First-principles data

At the DFT-PBEsol level, a Fe substitutional on Pt in Au$_{2}$Pt (I4/mmm) (1-in-9 replacement) (remark: doubtful) shows a density of states within about 0.4 eV of the Fermi level of 0.548 states/eV per atom and a net spin moment of the cell of 3.615 μB. At the DFT-PBEsol level, CuNiPd (I4mm) shows a density of states within about 0.4 eV of the Fermi level of 1.311 states/eV per atom, a spin polarisation near the Fermi level of -40.01 % and a largest spin moment on one atom of 0.529 μB.